DFT results

BiSbSTeSe (Cm, monoclinic) by r2SCAN+rVV10 → volume 29.0 A^3/atom